Calculations on B2NP (space group #160) (+2.4% [0001] uniaxial strain) with PBE0 (remark: doubtful: the step to a band edge, which was taken from another method's bands, may not hold here) yield a calculated bandgap of 1.46 eV. With PBE+D3(BJ), we obtain for WMoS3Se (space group P3m1) a calculated bandgap of 0.77 eV.